Calculated properties

Q: What does MACE-MPA-0 (machine-learned potential) give for hexagonal Ta5Si3?
A: The relative energy vs. the Fmmm polymorph is 95.26 meV atom⁻¹.